DFT results

| crystal | system | functional | remark | result |
|---|---|---|---|---|
| MoO2Cl2 on the clean rutile SnO2(110) surface | molecularly adsorbed at 0.78 per nm² | RPBE-D3//r²SCAN+rVV10 | not checked against measurements; partly dissociated, with a bond stretched by over 18%; depends on the slab's thickness; at best metastable, as a reacted form is lower in r2SCAN+rVV10; a bond of the surface opens | E_ads (negative for stable adsorption) -1.45 eV |
| a 4-atom Ru cluster on bare monoclinic ZrO2(-111) | lowest form found, unreacted with the surface | rev-vdW-DF2 | the same calculation in r2SCAN+rVV10 missed its lab check | E_form per atom (vs. bulk metal) 2.70 eV; energy released per atom on forming the adsorbed cluster from free gas-phase atoms (positive if exothermic) 4.46 eV; E_2 + E_2 − EN (adsorbed clusters, N the total number of atoms) 2.59 eV |